Simulation summary

As5 Ga6 P1 [C2, #5], uniaxial strain ∥ [100]: +3%; DD-RSH-CAM; computed smallest direct gap: 1.325 eV
C7 Ge8 Si1 [P3m1, #156], under an applied pressure of 1.5 GPa; r²SCAN+rVV10; change in volume: -2.321 %
Mg3ZnPb2S4Se2 [P1], -1.5% biaxial strain in the (001) plane; PET-OMat-S (machine-learned potential); energy relative to the unstrained cell: 1.613 meV/atom; mean in-plane stress, positive in tension: -0.636 GPa
Bi1 Ca3 O6 [R-3, #148]; DFT-PBEsol; volume: 14.7 Å³ per atom
Al2 O5 Zr1 [Cmcm, #63]; rigid-ion Morse (force field); shear modulus (Hill average): 76.11 GPa; Young's modulus (Hill average): 202.7 GPa; Poisson's ratio (Hill average): 0.331; longitudinal speed of sound in a polycrystal: 8.509 km/s; transverse speed of sound in a polycrystal: 4.273 km/s; elastic Debye temperature: 637.5 K
As1 C2 Sn1 Ta4 [P-6m2, #187], (0001) plane strained biaxially by +1.6%; HSE12s; computed band gap: 0.00 eV
Cr1 O8 Si1 Y2 [I-4, #82]; RS-DDH; computed band gap: 2.47 eV
Na3 O4 Pu1 [Fmmm, #69], (001) plane strained biaxially by +2.4%; PET-OMat-S (machine-learned potential) (remark: without LO-TO splitting); top optical phonon: 590 cm⁻¹
Ga1 Ir1 Mg1 Ti1 [F-43m, #216]; DFT-r2SCAN (remark: doubtful); mean electron mass: 1.30 electron masses
Co4 Pd1 [R-3m, #166]; DFT-HSE06; net moment: 1.59 μB per atom
TiSnTaS6 [P3m1], +1% uniaxial strain along [11-20], other dimensions held; optB88-vdW; density of states within about 0.2 eV of the Fermi level: 0.317 states/eV per atom; energy relative to the unstrained cell: 1.013 meV/atom; uniaxial stress, positive in tension: 1.407 GPa
wurtzite-derived Zn2PN3, (001) plane strained biaxially by +2%; DFT-HSE06; computed smallest direct gap: 4.817 eV; energy relative to the unstrained cell: 10.01 meV/atom; mean in-plane stress, positive in tension: 7.413 GPa
PbSn2ZnTe4 [P2/m]; vdW-DF-C09 (remark: doubtful: it includes the strain energy of another functional's geometry); energy of formation: -0.27 eV per atom
Cd1 Ge2 Mg1 Rh8 Zn4 [I4/mmm, #139]; DFT-r2SCAN; bulk modulus: 185 GPa
Ag1 Bi2 La1 Li2 [P-3m1, #164], in the unit cell of NaLi2LaBi2; PET-OMAD-S (machine-learned potential); elastic constant C11: 53.28 GPa; elastic constant C12: 22.41 GPa; elastic constant C13: 25.67 GPa; elastic constant C33: 40.04 GPa; elastic constant C44: 6.86 GPa
Mo1 Os1 Ta2 [Fm-3m, #225], (111) plane strained biaxially by +3%; DFT-PBEsol; volume: 16.5 Å³ per atom
LaFeCuAl5 [Imm2]; DFT-HSE06; computed band gap: 0.00 eV
Cr5 V3 [P4/mmm, #123]; DFT-PBEsol; energy of formation: -0.09 eV per atom
N1 Sc1 Ti2 [R3m, #160]; DFT-HSE06; computed band gap: 0.00 eV
Au3 Na1 Te4 Zr1 [P-43m, #215]; DFT-PBEsol; computed band gap: 0.57 eV
Ba3 O4 Sn1 [Pmm2, #25]; DFT-PBEsol; energy of formation: -2.34 eV per atom
Ge2 Hg1 Mg1 P4 [I-4, #82]; DFT-PBEsol (remark: doubtful); static permittivity: 15.3
Rb5CuAs2 [R-3m], on the lattice of Cs5CuAs2; HSE12s; computed smallest direct gap: 0.836 eV
As1 Ga5 In1 P5 [P3m1, #156]; DFT-PBEsol; hole mass (harmonic mean over directions): 0.219 m_e